crystal	case	theory	remark	0 K thermochemical threshold energy [eV]
the gas-phase dissociative ionization e⁻ + TiF3(OH) → TiF3 + OH⁺ + 2 e⁻	-	r²SCAN-D4//ωB97X-D3(BJ)	not checked against measurements	17.76
gas-phase EI fragmentation pathway InCl₃(CO) + e⁻ → InCl₂(CO) + Cl⁺ + 2e⁻	-	r²SCAN-D4//ωB97X-D3(BJ)	not checked against measurements	16.80
gas-phase dissociative electron attachment e⁻ + SbH2(NMe2) → SbH2 + NMe2⁻	-	ωB97M-V//ωB97X-D3(BJ)	not checked against measurements	1.54
gas-phase ion-pair formation e⁻ + Ru(allyl)(CO)2 → Ru(CO)2⁺ + allyl⁻ + e⁻	-	r²SCAN-D4//ωB97X-D3(BJ)	not checked against measurements	10.29
gas-phase ion-pair formation e⁻ + CoCp(CO)2 → CoCp(CO)⁻ + CO⁺ + e⁻	-	CCSD(T)//ωB97X-D3(BJ)	not checked against measurements; some of this molecule's thresholds have a large triples correction	14.83
the gas-phase dissociative ionization e⁻ + SiH2I → SiHI⁺ + H + 2 e⁻	-	CCSD(T)//ωB97X-D3(BJ)	not checked against measurements	11.26
gas-phase DI process e⁻ + SiF₃(NCO) → 2e⁻ + SiF₃⁺ + NCO	-	B2GP-PLYP-D3(BJ)//ωB97X-D3(BJ)	not checked against measurements	14.66
gas-phase EI fragmentation pathway CH₂FI + e⁻ → CH₂F + I⁺ + 2e⁻	-	r²SCAN-D4//ωB97X-D3(BJ)	-	12.54
dissociative attachment process e + CH₂OH → H⁻ + HOCH in the gas phase	parent molecule: hydroxymethyl radical	ωB97M-V//ωB97X-D3(BJ)	not checked against measurements	2.68
the gas-phase dissociative electron attachment e⁻ + nBuSH → nPr⁻ + CH2SH	parent molecule: 1-butanethiol	CCSD(T)//ωB97X-D3(BJ)	not checked against measurements	3.54
gas-phase dissociative ionization e⁻ + CH2FCH=CH2 → C2H3⁺ + CH2F + 2 e⁻	parent molecule: 3-fluoropropene	PBE0-D3(BJ)//ωB97X-D3(BJ)	-	12.92
gas-phase dissociative electron attachment e⁻ + TaCl2(NMe2) → TaCl2⁻ + NMe2	-	ωB97M-V//ωB97X-D3(BJ)	not checked against measurements; a ground state's spin is unsure; spin-contaminated	2.40
dissociative electron attachment to gas-phase SiH₂(py) yielding SiH₂⁻ and pyridine	py: pyridine	ωB97M-V//ωB97X-D3(BJ)	not checked against measurements	0.26
gas-phase DI process e⁻ + Nb(OH)₄ → 2e⁻ + Nb(OH)₃⁺ + OH	-	CCSD(T)//ωB97X-D3(BJ)	not checked against measurements	10.76
gas-phase dissociative ionization e⁻ + MgCpBr → MgCp + Br⁺ + 2 e⁻	-	r²SCAN-D4//ωB97X-D3(BJ)	not checked against measurements	16.07
ion-pair production in the gas phase (e + AcOH → HOCO⁺ + CH₃⁻ + e)	parent molecule: acetic acid	r²SCAN-D4//ωB97X-D3(BJ)	not checked against measurements	12.02
electron-impact ion-pair dissociation of gas-phase [AlF₃]2 into AlF₃⁺ and AlF₃⁻	-	CCSD(T)//ωB97X-D3(BJ)	not checked against measurements	15.78
gas-phase dissociative electron attachment e⁻ + c-C4H2F4 → C4H2F3⁻ (SMILES F[C]1C=CC1(F)F) + F	parent molecule: 3,3,4,4-tetrafluorocyclobutene	PBE0-D3(BJ)//ωB97X-D3(BJ)	not checked against measurements	3.73
reaction WOS(g) + e⁻ → WO⁺(g) + S(g) + 2e⁻	-	PBE0-D3(BJ)//ωB97X-D3(BJ)	not checked against measurements; a ground state's spin is unsure	12.69
dissociative attachment process e + MoO₂FCl → F⁻ + MoO₂Cl in the gas phase	-	PBE0-D3(BJ)//ωB97X-D3(BJ)	not checked against measurements	2.25
gas-phase ion-pair formation e⁻ + APTES → CH3CH2OSi(O)(OCH2CH3)CH2CH2CH2NH2⁺ (rearranged) + C2H5⁻ + e⁻	parent molecule: (3-aminopropyl)triethoxysilane	r²SCAN-D4//ωB97X-D3(BJ)	not checked against measurements	8.18
the gas-phase dissociative electron attachment e⁻ + EtPO3H2 → CH3CHP(O)(OH)2 + H⁻	parent molecule: ethylphosphonic acid	CCSD(T)//ωB97X-D3(BJ)	not checked against measurements	3.51
gas-phase EI fragmentation pathway RhCl₂(NH₂) + e⁻ → RhCl(NH₂) + Cl⁺ + 2e⁻	-	ωB97M-V//ωB97X-D3(BJ)	not checked against measurements; a ground state's spin is unsure	15.63
gas-phase dissociative electron attachment e⁻ + SnH3(NEt2) → SnH3 + NEt2⁻	-	B2GP-PLYP-D3(BJ)//ωB97X-D3(BJ)	not checked against measurements	1.91